{"formula": "cubic Tm₃Ag₃Sb₄", "sg": "No. 220", "xc": "r2SCAN+rVV10", "shear modulus [GPa]": 40, "Young's modulus [GPa]": 102}